Relaxed structures from a DFT study of Ge on C's site next to Mg on C's site in C (Fd-3m)

They can include metastable forms, forms that only their symmetry keeps from distorting, and reference structures, such as a clean host or a free molecule. Many lattices were held, and may come from another functional. Learned potentials proposed many of the starting structures, and made any amorphous part.

A supercell with the defect (214 C, 1 Ge and 1 Mg atoms), relaxed in r2SCAN:
216
Lattice="0 0 10.6793 0 -10.6793 0 10.6793 0 0" pbc="T T T"
C 4.068 -6.735 0.189
C 0.438 -10.241 0.444
C 4.006 -10.237 0.433
C 7.573 -10.239 0.439
C 2.216 -8.459 0.435
C 5.818 -8.485 0.407
C 9.323 -8.473 0.438
C 0.387 -6.728 0.423
C 7.57 -6.672 0.433
C 5.792 -4.882 0.435
C 9.344 -4.895 0.448
C 4.061 -3.054 0.423
C 7.574 -3.105 0.444
C 2.228 -1.331 0.448
C 5.806 -1.311 0.438
C 9.347 -1.334 0.449
C 0.451 -3.118 0.475
Ge 2.455 -5.123 0.675
C 4.953 -7.619 1.239
C 3.101 -9.355 1.321
C 6.687 -9.354 1.324
C 10.207 -9.367 1.336
C 1.249 -7.611 1.34
C 8.447 -7.566 1.33
C 6.688 -5.767 1.321
C 10.216 -5.784 1.337
C 8.457 -3.995 1.336
C 4.944 -3.916 1.34
C 3.117 -2.204 1.337
C 6.7 -2.194 1.336
C 10.229 -2.217 1.343
C 1.329 -0.445 1.336
C 4.899 -0.435 1.33
C 8.456 -0.444 1.335
C 1.269 -3.936 1.477
Mg 3.737 -6.404 1.956
C 2.214 -10.237 2.225
C 5.786 -10.228 2.218
C 9.33 -10.241 2.225
C 0.395 -8.492 2.223
C 3.989 -8.491 2.208
C 7.562 -8.453 2.218
C 5.824 -6.656 2.208
C 9.332 -6.674 2.227
C 7.57 -4.88 2.225
C 5.825 -3.062 2.223
C 9.336 -3.104 2.235
C 0.437 -1.323 2.235
C 4.007 -1.319 2.227
C 7.574 -1.318 2.225
C 1.969 -6.732 2.285
C 0.388 -4.87 2.28
C 4.065 -4.636 2.285
C 2.203 -3.055 2.28
C 1.308 -9.36 3.118
C 4.89 -9.341 3.11
C 8.445 -9.342 3.114
C 6.674 -7.557 3.11
C 10.208 -7.57 3.123
C 8.447 -5.777 3.119
C 6.693 -3.975 3.118
C 10.197 -3.995 3.148
C 1.327 -2.185 3.148
C 4.903 -2.196 3.123
C 8.454 -2.211 3.12
C 3.11 -0.435 3.119
C 6.676 -0.433 3.114
C 10.223 -0.442 3.12
C 3.02 -7.619 3.172
C 1.25 -5.787 3.164
C 4.952 -5.687 3.172
C 3.12 -3.917 3.164
C 0.431 -10.239 4.012
C 3.999 -10.228 4.006
C 7.56 -10.227 4.003
C 2.188 -8.484 4.037
C 9.329 -8.455 4.007
C 5.776 -8.443 3.995
C 0.395 -6.67 4.045
C 3.988 -6.655 4.044
C 7.561 -6.666 4.006
C 2.215 -4.882 4.012
C 5.817 -4.855 4.037
C 9.323 -4.886 4.026
C 0.435 -3.102 4.022
C 4.003 -3.062 4.045
C 7.572 -3.098 4.012
C 2.219 -1.311 4.026
C 5.788 -1.316 4.007
C 9.342 -1.329 4.011
C 3.104 -9.354 4.907
C 6.669 -9.336 4.889
C 10.223 -9.344 4.897
C 1.308 -7.565 4.913
C 4.89 -7.557 4.894
C 8.445 -7.561 4.896
C 3.1 -5.767 4.908
C 6.687 -5.771 4.907
C 10.206 -5.783 4.92
C 1.329 -3.995 4.905
C 4.898 -3.975 4.913
C 8.451 -3.996 4.907
C 3.116 -2.194 4.92
C 6.677 -2.211 4.897
C 10.231 -2.218 4.908
C 1.329 -0.438 4.907
C 4.894 -0.433 4.896
C 8.451 -0.439 4.897
C 2.219 -10.239 5.792
C 5.784 -10.226 5.779
C 9.34 -10.234 5.787
C 0.431 -8.459 5.791
C 3.999 -8.453 5.781
C 7.56 -8.451 5.779
C 2.213 -6.672 5.79
C 5.786 -6.666 5.781
C 9.33 -6.672 5.793
C 0.438 -4.891 5.794
C 4.005 -4.88 5.79
C 7.572 -4.886 5.792
C 2.224 -3.105 5.794
C 5.793 -3.098 5.791
C 9.346 -3.11 5.795
C 0.443 -1.334 5.795
C 4.006 -1.318 5.793
C 7.567 -1.328 5.787
C 1.329 -9.354 6.671
C 4.894 -9.342 6.665
C 8.451 -9.344 6.671
C 3.11 -7.565 6.667
C 6.676 -7.561 6.665
C 10.223 -7.567 6.674
C 1.329 -5.783 6.677
C 4.899 -5.777 6.667
C 8.456 -5.782 6.676
C 3.116 -3.995 6.677
C 6.687 -3.996 6.671
C 10.237 -4.003 6.685
C 1.336 -2.225 6.685
C 4.9 -2.211 6.674
C 8.459 -2.22 6.679
C 3.115 -0.444 6.676
C 6.677 -0.439 6.671
C 10.233 -0.447 6.679
C 2.219 -8.473 7.543
C 5.788 -8.455 7.548
C 5.806 -4.886 7.543
C 0.443 -10.242 7.566
C 4.006 -10.24 7.55
C 7.567 -10.234 7.56
C 9.342 -8.458 7.561
C 0.437 -6.683 7.556
C 4.007 -6.674 7.552
C 7.573 -6.672 7.55
C 2.228 -4.895 7.564
C 9.347 -4.896 7.566
C 0.453 -3.12 7.579
C 4.016 -3.104 7.556
C 7.575 -3.11 7.566
C 2.229 -1.334 7.566
C 5.791 -1.329 7.561
C 9.35 -1.337 7.569
C 3.116 -9.367 8.427
C 6.677 -9.344 8.443
C 1.328 -7.595 8.417
C 4.903 -7.57 8.428
C 8.454 -7.567 8.443
C 3.117 -5.784 8.437
C 6.7 -5.783 8.426
C 10.229 -5.79 8.449
C 4.928 -3.995 8.417
C 3.123 -2.217 8.449
C 4.9 -0.442 8.443
C 10.231 -9.355 8.451
C 1.35 -4.017 8.471
C 8.465 -4.003 8.457
C 6.688 -2.218 8.451
C 10.243 -2.231 8.463
C 1.336 -0.453 8.457
C 8.459 -0.447 8.453
C 2.225 -10.241 9.337
C 5.793 -10.239 9.33
C 9.346 -10.242 9.342
C 0.435 -8.469 9.334
C 4.004 -8.492 9.294
C 7.572 -8.459 9.33
C 2.204 -6.728 9.287
C 5.825 -6.67 9.294
C 9.336 -6.683 9.336
C 4.061 -4.871 9.287
C 7.574 -4.891 9.337
C 5.802 -3.102 9.334
C 4.016 -1.323 9.336
C 7.575 -1.334 9.342
C 0.452 -4.922 9.351
C 2.255 -3.119 9.351
C 9.359 -3.12 9.352
C 0.453 -1.347 9.352
C 3.121 -7.611 10.149
C 4.944 -5.787 10.15
C 1.329 -9.352 10.228
C 4.898 -9.36 10.208
C 8.45 -9.354 10.228
C 6.693 -7.565 10.208
C 10.197 -7.595 10.227
C 1.27 -5.926 10.17
C 8.457 -5.783 10.228
C 6.685 -3.996 10.228
C 10.251 -4.017 10.25
C 3.258 -3.937 10.17
C 1.35 -2.239 10.25
C 4.928 -2.185 10.227
C 8.465 -2.225 10.235
C 10.237 -0.453 10.235
C 3.116 -0.445 10.228
C 6.687 -0.438 10.228
